Crystal	Symmetry	System	Functional	Remark	Result
reaction Ni(tmeda)Cl2* → Ni(CH3N(CH2)CH2CH2N(CH3)CH3)Cl2* + H* on Ni/Si-terminated NiSi(111) precovered with 7.8 Ni per nm²	-	1.54 nm² cell, tmeda: tetramethylethylenediamine	optB88-vdW//rev-vdW-DF2	the same calculation in rev-vdW-DF2 missed its lab check on clean surfaces' barriers; an adsorbed state may be short-lived; it may split as it lands	intrinsic activation energy of the surface step, from the adsorbed reactant 1.15 eV
Au	Fm-3m	migration of the F interstitial, under 1 bar each of HF and H2, as if the solution stayed dilute and no compound formed	PBEsol + harmonic transition-state theory on rescaled r2SCAN geometries and vibrations	not checked against measurements	common logarithm of the permeability coefficient in atoms per metre per second at 100 °C -30.3; common logarithm of the permeability coefficient in atoms per metre per second at 400 °C -8.7; common logarithm of the permeability coefficient in atoms per metre per second at 800 °C 1.4
wurtzite AlN	P6₃mc	Ta_Al defect, charge +1, spin 1/2, about Cs symmetry, nucleus: N with 3 Al at 1.89 to 1.90 Å and 1 Ta at 2.03 Å, 2.03 Å from the atom with the most spin	HSE	-	nitrogen-14 hyperfine interaction tensor eigenvalue closest to zero 4.06 MHz; ¹⁴N A-tensor eigenvalue of intermediate magnitude -4.07 MHz; ¹⁴N HFC tensor principal value of greatest magnitude -4.28 MHz; core-polarization correction to the ¹⁴N Fermi-contact hyperfine coupling -1.47 MHz
hexagonal La₂O₃	P-3m1	N_O-N_O associate, charge +2, spin 1, on the O site with 6 La at a mean 2.73 Å and the O site with 4 La at a mean 2.39 Å, about Cs symmetry, nucleus: N with 1 N at 1.26 Å and 3 La at 2.46 to 2.61 Å, part of the defect, 1.26 Å from the atom with the most spin	PBEsol on HSE06 geometries	-	isotropic hyperfine parameter A_iso of ¹⁴N 3.68 MHz; dipolar hyperfine coupling T of ¹⁴N (A∥ = A_iso + 2T) -9.35 MHz; Voronoi spin population of the atom 0.752 electrons
amorphous oxide of Ga and Zn in the atomic ratio 1:5	-	Zn atom (bonded to 4 O; 2.45 Å from the defect) at interstitial H (charge -1; as a hydroxyl; nearest metals Zn at 2.3 Å, Zn at 2.3 Å, Zn at 2.4 Å, Zn at 2.4 Å and Zn at 2.5 Å)	HSE06 on r2SCAN geometries	such values missed their lab check; a learned potential made the glass; it may ionize in a larger cell; metals trap two of the electrons, and in HSE06 such forms are almost never as stable as charge +1; includes a lasting rearrangement of the glass	QCC C_Q for Zn-67 11.6 MHz
amorphous oxide of Ga and Zn in the atomic ratio 1:1	-	O atom (bonded to 2 Ga and 1 Zn; 3.04 Å from the defect) at an O vacancy holding two H (charge +2; as one H on metal and a hydroxyl; the missing O was bonded to 2 Ga and 1 Zn; nearest metals Ga at 1.7 Å, Ga at 1.9 Å, Zn at 2.3 Å, Zn at 2.7 Å and Ga at 3.4 Å)	HSE06 on r2SCAN geometries	such values missed their lab check; a learned potential made the glass; the sign means little, as η is near 1	¹⁷O NMR quadrupolar coupling parameter C_Q -4.54 MHz
rhombohedral LaAlO3	R-3c	N on O's site next to a vacancy of La, charge +1, C1 symmetry	RPBE at r2SCAN's lattice	-	mean separation of the defect's nitrogen atom from 2 neighbouring oxygen atoms 1.397 Å
gaseous H2NO	-	name: aminoxyl radical	binary-encounter-Bethe (BEB) theory on G0W0 levels//ωB97X-D3(BJ)	not checked against measurements	total EI cross section (70 eV) 4.29 Å²; total EI cross section (100 eV) 4.37 Å²; total EI cross section (200 eV) 3.70 Å²; total EI cross section (500 eV) 2.29 Å²; total EI cross section (1000 eV) 1.42 Å²